First-principles data

Formula & Space group & Case & Theory & Remark & Result \\
\hline
Cu$_4$W & I4/mmm & - & DFT-r2SCAN & - & mass density 11.71 g/cc; average distance from each atom to its closest neighbor 2.536 Å; unit-cell parameter a 2.606 Å; lattice parameter c 18.30 Å; average of the 12 shortest interatomic distances from the Cu site 2.582 Å \\
Ca2Ag3Au & R-3m & on the lattice of Ca2Pd3Au & DFT-r2SCAN & without LO-TO splitting & highest Γ-point phonon frequency 252 cm⁻¹ \\
TiNb2Si2 & P4/mbm & - & BLYP & - & average DOS within approximately ±0.2 eV of the Fermi level 0.324 states/eV per atom \\
ScAgS2 & P-421m & - & DFT (LDA) & - & stiffness matrix element C13 70.52 GPa; stiffness matrix element C33 116.6 GPa; stiffness matrix element C44 48.14 GPa; VRH Poisson's ratio 0.299; longitudinal sound velocity v$_l$ (polycrystalline) 5.323 km/s; transverse sound velocity v$_t$ of the polycrystalline aggregate 2.848 km/s \\